Simulation summary

## NaAgSc2TeSe3 in Pmmm
MS2 results
density of states N(E) averaged over approximately E_F ± 0.4 eV: 0.238 states/eV per atom

## TaNbTc2 in Fm-3m, (110) surface, 6.8 Å film
DFT-PBEsol results
theoretical bandgap: 0.00 eV